{"formula": "zinc blende cadmium telluride", "sg": "F-43m", "case": "Mo_Cd defect", "xc": "r2SCAN+rVV10", "remark": "this charge state isn't settled", "minimum Mo–Te interatomic distance in charge state +2 [Å]": 2.66, "Mo off-site displacement, q = +2 [Å]": 0.07, "minimum Mo–Te interatomic distance in charge state +1 [Å]": 2.73, "Mo off-site displacement, q = +1 [Å]": 0.09, "minimum Mo–Te interatomic distance in charge state 0 [Å]": 2.70, "Mo off-site displacement, q = 0 [Å]": 0.12}